{"formula": "tetragonal Al4CuP3S2", "sg": "I-4m2", "xc": "r2SCAN+rVV10", "calculated band gap Eg [eV]": 1.31}
{"formula": "tetragonal IrMgO6Sr2", "sg": "I4/m", "xc": "r2SCAN", "largest site-resolved magnetic moment [Bohr magnetons]": 1.12, "magnetization [T]": 0.00, "FM stabilisation energy against the most favourable competing order [meV per magnetic atom]": -81}
{"formula": "tetragonal Cr4V", "sg": "I4/mmm", "xc": "PBE", "V/N [Å3/atom]": 11.9}
{"formula": "triclinic NO3TiV", "sg": "P-1", "case": "spin-paired calculation", "xc": "r2SCAN", "E_form [eV per atom]": -2.38}